## In2AlAs3 (P3m1)
LDA results
min. optical phonon freq. at Γ (imag. as negative): 40.33 1/cm

## orthorhombic ordered Cd0.5Zn0.5O (Pmc21), +1.5% biaxial strain in the (010) plane
PBE+D3(BJ) results
min. optical phonon freq. at Γ (imag. as negative): 53.97 1/cm